First-principles data

| Crystal | Symmetry | System | Method | Remark | ⁶⁹Ga nuclear quadrupole coupling eQV_zz/h [MHz] |
|---|---|---|---|---|---|
| wurtzite GaN | P6_3mc | Ge_Ga–Fe_Ga complex, charge +1, spin 5/2, about Cs symmetry, nucleus: Ga with 4 N at 1.94 to 1.95 Å, 3.18 Å from the atom with the most spin, mean of 2 alike | PBEsol on HSE06 geometries | the sign means little, as η is near 1 | 4.05 |